First-principles data

GaTi$_4$N$_2$ (Cmcm, No. 63), $\mathrm{Cl_{i}}$ by r²SCAN (remark: with one N atom pushed out of its site) -> ΔV$_{rel}$(Cl_i) 22.1 Å3
half-Heusler ZnNiSb, $\mathrm{Cl_{i}}$ by r²SCAN -> ΔV$_{rel}$(Cl_i) 27.2 Å3, difference in total cell magnetic moment (with minus without one interstitial Cl atom) 0.00 Bohr magnetons
Al$_2$Zn$_3$Ag$_4$ (P$\bar{1}$, No. 2), $\mathrm{Cl_{i}}$ by r²SCAN -> ΔV$_{rel}$(Cl_i) 34.2 Å3, difference in total cell magnetic moment (with minus without one interstitial Cl atom) 0.00 Bohr magnetons